Calculated properties

transition-state theory on RPBE with PBEsol's prefactor gives a single Zn atom adsorbed at an A-type, square-microfaceted step of Hf(0001) (remark: the same calculation in r2SCAN+rVV10 missed its lab check on barriers; the slab's magnetism may be an artefact) a single-path rate of adatom descent at the step via the hopping mechanism at 25 °C of 83000 s⁻¹, a single-path rate of adatom descent at the step via the hopping mechanism at 100 °C of 2.6e+06 s⁻¹, a single-path rate of adatom descent at the step via the hopping mechanism at 250 °C of 1.3e+08 s⁻¹ and a single-path rate of adatom descent at the step via the hopping mechanism at 400 °C of 1.2e+09 s⁻¹.
transition-state theory on PBEsol predicts that a Bi monomer at a close-packed step on Nb(110) (remark: the same calculation in r2SCAN+rVV10 missed its lab check on barriers) has a single-path rate of adatom descent at the step via the hopping mechanism at 25 °C of 4.5e-05 s⁻¹, a single-path rate of adatom descent at the step via the hopping mechanism at 100 °C of 0.092 s⁻¹, a single-path rate of adatom descent at the step via the hopping mechanism at 250 °C of 560 s⁻¹ and a single-path rate of adatom descent at the step via the hopping mechanism at 400 °C of 69000 s⁻¹.
transition-state theory on r2SCAN+rVV10 with PBEsol's prefactor gives an isolated Ni adatom at the B-type step (triangular microfacet) on Rh(111) (remark: this method missed its lab check on barriers; the slab's magnetism may be an artefact) a single-path rate of adatom descent at the step via the hopping mechanism at 25 °C of 30 s⁻¹, a single-path rate of adatom descent at the step via the hopping mechanism at 100 °C of 4600 s⁻¹, a single-path rate of adatom descent at the step via the hopping mechanism at 250 °C of 1.4e+06 s⁻¹ and a single-path rate of adatom descent at the step via the hopping mechanism at 400 °C of 3.4e+07 s⁻¹.
transition-state theory on RPBE with PBEsol's prefactor gives an isolated W adatom at the B-type step (triangular microfacet) on Ru(0001) (remark: the same calculation in r2SCAN+rVV10 missed its lab check on barriers; the adatom is metastable, as it's lower once it enters or rearranges the surface) a single-path rate of adatom descent at the step via the hopping mechanism at 25 °C of 4e-06 s⁻¹, a single-path rate of adatom descent at the step via the hopping mechanism at 100 °C of 0.015 s⁻¹, a single-path rate of adatom descent at the step via the hopping mechanism at 250 °C of 180 s⁻¹ and a single-path rate of adatom descent at the step via the hopping mechanism at 400 °C of 32000 s⁻¹.
transition-state theory on RPBE predicts that a single Al adatom at a close-packed step of fcc Co(100) (remark: the same calculation in r2SCAN+rVV10 missed its lab check on barriers) has a single-path rate of adatom descent at the step via the hopping mechanism at 25 °C of 3.6 s⁻¹, a single-path rate of adatom descent at the step via the hopping mechanism at 100 °C of 1000 s⁻¹, a single-path rate of adatom descent at the step via the hopping mechanism at 250 °C of 640000 s⁻¹ and a single-path rate of adatom descent at the step via the hopping mechanism at 400 °C of 2.3e+07 s⁻¹.
transition-state theory on PBEsol with r2SCAN+rVV10's prefactor gives a Cr monomer at a close-packed step on W(110) (remark: the same calculation in r2SCAN+rVV10 missed its lab check on barriers; functionals disagree on its spin) a single-path rate of adatom descent at the step via the hopping mechanism at 25 °C of 2.7e-05 s⁻¹, a single-path rate of adatom descent at the step via the hopping mechanism at 100 °C of 0.073 s⁻¹, a single-path rate of adatom descent at the step via the hopping mechanism at 250 °C of 580 s⁻¹ and a single-path rate of adatom descent at the step via the hopping mechanism at 400 °C of 85000 s⁻¹.
transition-state theory on r2SCAN+rVV10 with RPBE's prefactor predicts that an In monomer at a close-packed step on Ni(100) (remark: this method missed its lab check on barriers) has a single-path rate of adatom descent at the step via the hopping mechanism at 25 °C of 140 s⁻¹, a single-path rate of adatom descent at the step via the hopping mechanism at 100 °C of 15000 s⁻¹, a single-path rate of adatom descent at the step via the hopping mechanism at 250 °C of 3.2e+06 s⁻¹ and a single-path rate of adatom descent at the step via the hopping mechanism at 400 °C of 6.3e+07 s⁻¹.
transition-state theory on PBEsol predicts that an isolated Au adatom at the B-type step (triangular microfacet) on Pd(111) (remark: the same calculation in r2SCAN+rVV10 missed its lab check on barriers; the program warned about an electronic state) has a single-path rate of adatom descent at the step via the hopping mechanism at 25 °C of 2100 s⁻¹, a single-path rate of adatom descent at the step via the hopping mechanism at 100 °C of 130000 s⁻¹, a single-path rate of adatom descent at the step via the hopping mechanism at 250 °C of 1.3e+07 s⁻¹ and a single-path rate of adatom descent at the step via the hopping mechanism at 400 °C of 1.8e+08 s⁻¹.
transition-state theory on r2SCAN+rVV10 predicts that a single Al adatom at an A-type step on Al(111) with 50% In in the edge row, at every other site (remark: this method missed its lab check on barriers; the adatom is metastable, as it's lower once it enters or rearranges the surface; the added element's arrangement is assumed) has a single-path rate of adatom descent at the step via the hopping mechanism at 25 °C of 1200 s⁻¹, a single-path rate of adatom descent at the step via the hopping mechanism at 100 °C of 100000 s⁻¹, a single-path rate of adatom descent at the step via the hopping mechanism at 250 °C of 1.6e+07 s⁻¹ and a single-path rate of adatom descent at the step via the hopping mechanism at 400 °C of 2.6e+08 s⁻¹.
transition-state theory on r2SCAN+rVV10 gives a Sn monomer at a close-packed step on Ag(100) (remark: this method missed its lab check on barriers) a single-path rate of adatom descent at the step via the hopping mechanism at 25 °C of 6.5e-05 s⁻¹, a single-path rate of adatom descent at the step via the hopping mechanism at 100 °C of 0.14 s⁻¹, a single-path rate of adatom descent at the step via the hopping mechanism at 250 °C of 830 s⁻¹ and a single-path rate of adatom descent at the step via the hopping mechanism at 400 °C of 100000 s⁻¹.
transition-state theory on RPBE with PBEsol's prefactor predicts that a Cu monomer at a close-packed step on V(110) (remark: the same calculation in r2SCAN+rVV10 missed its lab check on barriers; the program warned about an electronic state) has a single-path rate of adatom descent at the step via the hopping mechanism at 25 °C of 16 s⁻¹, a single-path rate of adatom descent at the step via the hopping mechanism at 100 °C of 2700 s⁻¹, a single-path rate of adatom descent at the step via the hopping mechanism at 250 °C of 960000 s⁻¹ and a single-path rate of adatom descent at the step via the hopping mechanism at 400 °C of 2.5e+07 s⁻¹.
transition-state theory on RPBE with r2SCAN+rVV10's prefactor gives a Fe monomer at a close-packed step on Mo(110) (remark: the same calculation in r2SCAN+rVV10 missed its lab check on barriers) a single-path rate of adatom descent at the step via the hopping mechanism at 25 °C of 0.012 s⁻¹, a single-path rate of adatom descent at the step via the hopping mechanism at 100 °C of 9.4 s⁻¹, a single-path rate of adatom descent at the step via the hopping mechanism at 250 °C of 19000 s⁻¹ and a single-path rate of adatom descent at the step via the hopping mechanism at 400 °C of 1.3e+06 s⁻¹.
transition-state theory on r2SCAN+rVV10 with PBEsol's prefactor predicts that a single Ti atom adsorbed at an A-type, square-microfaceted step of Zr(0001) (remark: this method missed its lab check on barriers; functionals disagree on its spin; the slab's magnetism may be an artefact) has a single-path rate of adatom descent at the step via the hopping mechanism at 25 °C of 0.058 s⁻¹, a single-path rate of adatom descent at the step via the hopping mechanism at 100 °C of 26 s⁻¹, a single-path rate of adatom descent at the step via the hopping mechanism at 250 °C of 27000 s⁻¹ and a single-path rate of adatom descent at the step via the hopping mechanism at 400 °C of 1.3e+06 s⁻¹.
transition-state theory on r2SCAN+rVV10 predicts that a single Mn atom adsorbed at an A-type, square-microfaceted step of Mg(0001) (remark: this method missed its lab check on barriers; the adatom is metastable, as it's lower once it enters or rearranges the surface) has a single-path rate of adatom descent at the step via the hopping mechanism at 25 °C of 1.7e+07 s⁻¹, a single-path rate of adatom descent at the step via the hopping mechanism at 100 °C of 1.8e+08 s⁻¹, a single-path rate of adatom descent at the step via the hopping mechanism at 250 °C of 2.6e+09 s⁻¹ and a single-path rate of adatom descent at the step via the hopping mechanism at 400 °C of 1.1e+10 s⁻¹.
transition-state theory on RPBE with r2SCAN+rVV10's prefactor predicts that a single Cu adatom at an A step (with a square microfacet) of Au(111) (remark: the same calculation in r2SCAN+rVV10 missed its lab check on barriers) has a single-path rate of adatom descent at the step via the hopping mechanism at 25 °C of 1.1e+07 s⁻¹, a single-path rate of adatom descent at the step via the hopping mechanism at 100 °C of 1.3e+08 s⁻¹, a single-path rate of adatom descent at the step via the hopping mechanism at 250 °C of 2.2e+09 s⁻¹ and a single-path rate of adatom descent at the step via the hopping mechanism at 400 °C of 1.1e+10 s⁻¹.
transition-state theory on r2SCAN+rVV10 predicts that a single Al atom adsorbed at an A-type, square-microfaceted step of Zn(0001) (remark: this method missed its lab check on barriers; the search for paths was incomplete; the adatom is metastable, as it's lower once it enters or rearranges the surface; a saddle lies slightly off the traced path) has a single-path rate of adatom descent at the step via the hopping mechanism at 25 °C of 9.9e+09 s⁻¹, a single-path rate of adatom descent at the step via the hopping mechanism at 100 °C of 2.9e+10 s⁻¹ and a single-path rate of adatom descent at the step via the hopping mechanism at 250 °C of 9.7e+10 s⁻¹.
transition-state theory on PBEsol predicts that a single Au adatom at an A step (with a square microfacet) of Pt(111) (remark: the same calculation in r2SCAN+rVV10 missed its lab check on barriers) has a single-path rate of adatom descent at the step via the hopping mechanism at 25 °C of 8.7e+08 s⁻¹, a single-path rate of adatom descent at the step via the hopping mechanism at 100 °C of 3.6e+09 s⁻¹, a single-path rate of adatom descent at the step via the hopping mechanism at 250 °C of 1.8e+10 s⁻¹ and a single-path rate of adatom descent at the step via the hopping mechanism at 400 °C of 4.5e+10 s⁻¹.
transition-state theory on RPBE with r2SCAN+rVV10's prefactor gives a single Sn atom adsorbed at an A-type, square-microfaceted step of Ir(111) (remark: the same calculation in r2SCAN+rVV10 missed its lab check on barriers) a single-path rate of adatom descent at the step via the hopping mechanism at 25 °C of 1.7e+10 s⁻¹ and a single-path rate of adatom descent at the step via the hopping mechanism at 100 °C of 4.1e+10 s⁻¹.